HISS gives interstitial B in monoclinic HfO2 (P21/c) (net spin 1 μB at charge -2 and 0 μB at charge -3, in a metastable form at charge -2) (remark: one charge is never the lowest (negative U)) an offset ΔQ of the potential energy curve minima for charge states -2 and -3 of 2.75 amu^½ Å and a largest atomic displacement between the -2 and -3 charge states of 0.22 angstrom.

HISS predicts that Cr on Si's site in β-Si3N4 (P63/m) (net spin 3 μB at charge -1 and 4 μB at charge -2) has an offset ΔQ of the potential energy curve minima for charge states -1 and -2 of 1.20 amu^½ Å and a largest atomic displacement between the -1 and -2 charge states of 0.13 angstrom.